Calculated properties

r2SCAN+rVV10 gives wurtzite Al0.75Sc0.25N with P on 2.08% of the anion sites (stress-free, one quasi-random Al36Sc12PN47 cell) an effective CN of Al of 3.9, an average bond length of Al of 1.904 Å, an effective CN of Sc of 4.0, an average bond length of Sc of 2.082 Å, an effective CN of N of 3.8 and an average bond length of N of 1.932 Å.
r2SCAN+rVV10 predicts that wurtzite AlN alloyed with Sr and Zr at 12.5% and 12.5% of the cation sites, respectively (no applied stress, one SQS realization with cell contents Al<sub>36</sub>Sr<sub>6</sub>Zr<sub>6</sub>N<sub>48</sub>) has an effective CN of Al of 3.9, an average bond length of Al of 1.910 Å, an effective CN of Zr of 4.0, an average bond length of Zr of 2.076 Å, an effective CN of Sr of 4.1 and an average bond length of Sr of 2.397 Å.
r2SCAN+rVV10 predicts that Ga-doped layered hexagonal Al<sub>0.67</sub>Sc<sub>0.33</sub>N (8.33% of cation sites, layers held flat) (epitaxial constraint: wurtzite-phase (0001), biaxial strain -2%, single quasirandom configuration, Al<sub>28</sub>Sc<sub>16</sub>Ga<sub>4</sub>N<sub>48</sub>) has an effective CN of Al of 3.2, an average bond length of Al of 1.807 Å, an effective CN of Sc of 4.0, an average bond length of Sc of 2.007 Å, an effective CN of Ga of 3.1 and an average bond length of Ga of 1.823 Å.
r2SCAN+rVV10 gives In-doped layered hexagonal AlN (8.33% of cation sites, layers held flat) (no applied stress, one SQS realization with cell contents Al<sub>44</sub>In<sub>4</sub>N<sub>48</sub>) an effective CN of Al of 4.5, an average bond length of Al of 1.949 Å, an effective CN of In of 4.9, an average bond length of In of 2.139 Å, an effective CN of N of 4.5 and an average bond length of N of 1.959 Å.
r2SCAN+rVV10 gives zinc blende AlN doped with 16.7% Gd on the cation sites (no applied stress, one SQS realization with cell contents Al<sub>40</sub>Gd<sub>8</sub>N<sub>48</sub>) an effective CN of Al of 4.0, an average bond length of Al of 1.910 Å, an effective CN of Gd of 4.0, an average bond length of Gd of 2.232 Å, an effective CN of N of 3.6 and an average bond length of N of 1.925 Å.
r2SCAN+rVV10 predicts that Ga-doped wurtzite Al<sub>0.67</sub>Sc<sub>0.33</sub>N with Ga on 16.7% of cation sites (no applied stress, one SQS realization with cell contents Al<sub>24</sub>Sc<sub>16</sub>Ga<sub>8</sub>N<sub>48</sub>) has an effective CN of Al of 4.0, an average bond length of Al of 1.905 Å, an effective CN of Sc of 4.0, an average bond length of Sc of 2.075 Å, an effective CN of Ga of 4.0 and an average bond length of Ga of 1.964 Å.
r2SCAN+rVV10 gives zb-Al<sub>0.67</sub>Sc<sub>0.33</sub>N:Ge with Ge on 12.5% of cation sites and compensating cation vacancies on 4.17% (no applied stress, one SQS realization with cell contents Al<sub>24</sub>Sc<sub>16</sub>Ge<sub>6</sub>N<sub>48</sub>) an effective CN of Al of 3.9, an average bond length of Al of 1.904 Å, an effective CN of Sc of 3.9, an average bond length of Sc of 2.073 Å, an effective CN of Ge of 3.9 and an average bond length of Ge of 1.876 Å.
r2SCAN+rVV10 predicts that tetragonal (P42/nmc) HfO2 with Al on 6.25% of the cation sites and F on 3.12% of the anion sites (stress-free, one quasi-random Hf30Al2O62F2 cell) has an effective CN of Al of 4.4, an average bond length of Al of 1.842 Å, an effective CN of Hf of 6.5, an average bond length of Hf of 2.125 Å, an effective CN of O of 3.1 and an average bond length of O of 2.103 Å.
r2SCAN+rVV10 predicts that wurtzite AlN alloyed with Li and Ta at 12.5% and 12.5% of the cation sites, respectively (no applied stress, one SQS realization with cell contents Al<sub>36</sub>Li<sub>6</sub>Ta<sub>6</sub>N<sub>48</sub>) has an effective CN of Al of 3.8, an average bond length of Al of 1.885 Å, an effective CN of Ta of 4.0, an average bond length of Ta of 1.964 Å, an effective CN of Li of 3.7 and an average bond length of Li of 2.023 Å.
r2SCAN+rVV10 predicts that wurtzite AlN alloyed with Zn and Si at 16.7% and 16.7% of the cation sites, respectively ((0001) thin film under -2% biaxial strain, one quasirandom Al<sub>32</sub>Zn<sub>8</sub>Si<sub>8</sub>N<sub>48</sub> supercell) has an effective CN of Al of 3.9, an average bond length of Al of 1.863 Å, an effective CN of Zn of 3.9, an average bond length of Zn of 1.986 Å, an effective CN of Si of 3.9 and an average bond length of Si of 1.754 Å.
r2SCAN+rVV10 predicts that wurtzite Al0.67Sc0.33N with La on 16.7% of the cation sites ((0001) film at 0% biaxial strain, one quasi-random Al24Sc16La8N48 cell) has an effective CN of Al of 3.9, an average bond length of Al of 1.922 Å, an effective CN of Sc of 4.1, an average bond length of Sc of 2.112 Å, an effective CN of La of 4.2 and an average bond length of La of 2.377 Å.
r2SCAN+rVV10 predicts that the antipolar Pbca phase of Hf<sub>0.5</sub>Zr<sub>0.5</sub>O<sub>2</sub> with Al substituted on 6.25% of the cation sites and 1.56% of the O sites vacant for charge compensation (epitaxially strained to the (111) plane of the polar phase at -2% biaxial strain, in its own lowest-energy orientation, single Hf<sub>15</sub>Zr<sub>15</sub>Al<sub>2</sub>O<sub>63</sub> SQS) has an effective CN of Al of 5.5, an average bond length of Al of 1.949 Å, an effective CN of Hf of 6.8, an average bond length of Hf of 2.118 Å, an effective CN of Zr of 6.7 and an average bond length of Zr of 2.127 Å.
r2SCAN+rVV10 predicts that t-ZrO<sub>2</sub>:Al (P42/nmc) with 12.5% Al on the cation sublattice and 3.12% charge-compensating V_O on the O sublattice (no applied stress, one SQS realization with cell contents Zr<sub>28</sub>Al<sub>4</sub>O<sub>62</sub>) (remark: the tetragonal cell is distorted, and is tetragonal only on average) has an effective CN of Al of 4.3, an average bond length of Al of 1.826 Å, an effective CN of Zr of 6.6, an average bond length of Zr of 2.143 Å, an effective CN of O of 3.1 and an average bond length of O of 2.087 Å.
r2SCAN+rVV10 predicts that wurtzite AlN with Zn on 16.7% of the cation sites and Ge on 16.7% of the cation sites (stress-free, one quasi-random Al32Zn8Ge8N48 cell) has an effective CN of Al of 3.9, an average bond length of Al of 1.886 Å, an effective CN of Zn of 3.9, an average bond length of Zn of 2.014 Å, an effective CN of Ge of 3.9 and an average bond length of Ge of 1.870 Å.
r2SCAN+rVV10 predicts that wurtzite AlN alloyed with Zn and Zr at 16.7% and 16.7% of the cation sites, respectively ((0001) thin film under -1% biaxial strain, one quasirandom Al<sub>32</sub>Zn<sub>8</sub>Zr<sub>8</sub>N<sub>48</sub> supercell) has an effective CN of Al of 3.9, an average bond length of Al of 1.891 Å, an effective CN of Zn of 3.9, an average bond length of Zn of 2.028 Å, an effective CN of Zr of 4.0 and an average bond length of Zr of 2.056 Å.
r2SCAN+rVV10 predicts that layered hexagonal (held flat) AlN with Sc on 16.7% of the cation sites, with the dopants filling adjacent basal planes in turn (stress-free, Al40Sc8N48 cell) has an effective CN of Al of 4.7, an average bond length of Al of 1.972 Å, an effective CN of Sc of 4.7, an average bond length of Sc of 2.052 Å, an effective CN of N of 4.7 and an average bond length of N of 1.983 Å.